First-principles data

At the DFT (PBEsol) level, Pt2AgB in P-3m1, trigonal shows a V/N of 14.1 Å3/atom.